We ran r2SCAN on the iron nickel arsenide FeNiAs (Pm) and found that its lead of the lowest order, collinear or not, over parallel spins is 73 meV per magnetic atom.